Calculated properties

We ran PBEsol on r2SCAN geometries on vacancy-assisted In migration in trigonal Nb2N (diniobium nitride) in P-31m (at a Nb lattice site with a paired Nb vacancy, rich limits bounded by the pure elements or by spontaneously forming vacancies, no competing compounds included) (remark: the same calculation in r2SCAN missed its lab check; diffusion in real samples may be far faster) and found that its activation energy for diffusion including vacancy formation in the niobium-rich limit is 6.20 eV and its activation energy for diffusion including vacancy formation in the nitrogen-rich limit is 4.59 eV. When vacancy-assisted Zn migration in hexagonal MoC (molybdenum monocarbide) in P-6m2 (at a C lattice site with a paired C vacancy, rich limits bounded by the pure elements or by spontaneously forming vacancies, no competing compounds included) is calculated with r²SCAN (remark: this method missed its lab check; diffusion in real samples may be far faster), the activation energy for diffusion including vacancy formation in the molybdenum-rich limit is 3.48 eV and the activation energy for diffusion including vacancy formation in the carbon-rich limit is 3.91 eV. When vacancy-assisted Zr migration in orthorhombic RhSi (rhodium silicide) in Pnma (Rh sublattice, paired with V_Rh, lattice parameters b < a < c, rich limits at the elemental references or the onset of spontaneous vacancy formation, other compounds not considered) is calculated with PBEsol on r2SCAN geometries (remark: the same calculation in r2SCAN missed its lab check; may not be converged with the cell's size; an upper bound; diffusion in real samples may be far faster), the activation energy for diffusion including vacancy formation in the rhodium-rich limit is 5.16 eV and the activation energy for diffusion including vacancy formation in the silicon-rich limit is 3.39 eV. When vacancy-assisted Si migration in cubic RhAl (rhodium aluminide) in Pm-3m (at an Al lattice site with a paired Al vacancy, rich limits bounded by the pure elements or by spontaneously forming vacancies, no competing compounds included) is calculated with PBEsol on r2SCAN geometries (remark: the same calculation in r2SCAN missed its lab check; diffusion in real samples may be far faster), the activation energy for diffusion including vacancy formation in the rhodium-rich limit is 1.99 eV and the activation energy for diffusion including vacancy formation in the aluminum-rich limit is 3.92 eV. We ran r²SCAN on vacancy-assisted Be migration in hexagonal NbSi2 (niobium disilicide) in P6222 (at a Si lattice site with a paired Si vacancy, rich limits bounded by the pure elements or by spontaneously forming vacancies, no competing compounds included) (remark: this method missed its lab check; diffusion in real samples may be far faster) and found that its activation energy for diffusion including vacancy formation in the niobium-rich limit is 2.58 eV and its activation energy for diffusion including vacancy formation in the silicon-rich limit is 3.38 eV. When vacancy-assisted K migration in cubic TiN (titanium nitride) in Fm-3m (at a Ti lattice site with a paired Ti vacancy, rich limits bounded by the pure elements or by spontaneously forming vacancies, no competing compounds included) is calculated with PBEsol on r2SCAN geometries (remark: the same calculation in r2SCAN missed its lab check; diffusion in real samples may be far faster), the activation energy for diffusion including vacancy formation in the titanium-rich limit is 6.26 eV and the activation energy for diffusion including vacancy formation in the nitrogen-rich limit is 3.72 eV. We ran optB86b-vdW on r2SCAN geometries on vacancy-assisted Ge migration in hexagonal Ti2AlC in P63/mmc (substitutional on the Al site, paired with V_Al) (remark: the same calculation in r2SCAN missed its lab check; diffusion in real samples may be far faster) and found that its equilibrium-vacancy diffusion activation energy with μ_Al set to bulk Al is 3.72 eV. When vacancy-assisted Mo migration in cubic HfC (hafnium carbide) in Fm-3m (at a Hf lattice site with a paired Hf vacancy, rich limits bounded by the pure elements or by spontaneously forming vacancies, no competing compounds included) is calculated with PBEsol on r2SCAN geometries (remark: the same calculation in r2SCAN missed its lab check; a lower path may be missing; diffusion in real samples may be far faster), the activation energy for diffusion including vacancy formation in the hafnium-rich limit is 13.32 eV and the activation energy for diffusion including vacancy formation in the carbon-rich limit is 12.10 eV.